First-principles data

Mg2Rh3Sn [Cmmm]; DFT (r2SCAN); volume per atom: 15.3 A^3/atom
Rh3Ir [Pm-3m]; DFT (r2SCAN); net magnetic moment μ: 0.00 μB/atom
thorium sesquisulfide [Pnma], (100) surface plane; DFT (r2SCAN) (remark: perhaps lowered by a distortion); surface energy γ: 0.86 J/m²
Sc3Sb2 [P4/nmm]; r2SCAN+rVV10; bulk modulus K: 74 GPa